Simulation summary

At the r²SCAN level, Cs3AcNb2O8 in P-3m1, no. 164 shows a m_e* in the ab plane of 0.85 m0 and an effective mass of electrons along the crystallographic c axis of 1.5 m0.
According to r2SCAN+rVV10, Sr2ThHfP4 in P2/m, no. 10 has a wavelength at the reflectance minimum of 420 nm and a minimum reflectance of the dip of 28 %.
According to r²SCAN, MnPd12In3 in P4/mmm, no. 123 has a modulus of rigidity of 44.2 GPa, a tensile modulus of 122 GPa, a Poisson coefficient of 0.37, a crystallographic density D_x of 11.1 g/cc, a bulk modulus of 161 GPa and a universal anisotropic index of 2.1.
At the HSE level, Nb4SiSe8 in R3m shows a calculated smallest direct band-gap energy E_g,dir of 0.84 eV.